cubic SnTiBa$_2$O$_6$ (space group Fm$\bar{3}$m) by HSE03 -> calculated widest gap in the density of states around E$_F$ 4.286 eV, calculated energy gap between occupied and unoccupied states 4.286 eV
monoclinic CuCaF$_5$ (space group C2/c) by DFT-r2SCAN (remark: not the ground state) -> calculated widest gap in the density of states around E$_F$ 5.122 eV, calculated energy gap between occupied and unoccupied states 0.510 eV